DFT results

ωB97M-V//ωB97X-D3(BJ) run on gas-phase dissociative electron attachment e⁻ + Nb(SiMe3)F4 → Nb(SiMe3)F3⁻ + F (remark: not checked against measurements) finished: thermochemical onset at 0 K = 3.86 eV